{"compound": "amorphous-phase Ga2O3", "system": "O atom (bonded to 3 Ga at 1.85 to 1.87 Å), defect-free, melt-quenched sample 4", "method": "r2SCAN meta-GGA", "remark": "such values missed their lab check; a learned potential made the glass", "¹⁷O NMR quadrupolar coupling parameter C_Q [MHz]": 6.16, "EFG asymmetry parameter η": 0.25}
{"compound": "a-InGaO (In:Ga = 1:1)", "system": "O atom (of a hydroxyl; neighbours Ga at 2.04 Å (which has 5 O), In at 2.09 Å (6 O); H at 0.982 Å; 0.98 Å from the defect) at interstitial H (charge +1; as a hydroxyl; nearest metals In at 2.7 Å, Ga at 2.7 Å, In at 2.7 Å, Ga at 2.8 Å and In at 2.9 Å)", "method": "HSE06 on r2SCAN geometries", "remark": "such values missed their lab check; a learned potential made the glass; includes a lasting rearrangement of the glass", "¹⁷O NMR quadrupolar coupling parameter C_Q [MHz]": -5.52, "EFG asymmetry parameter η": 0.87}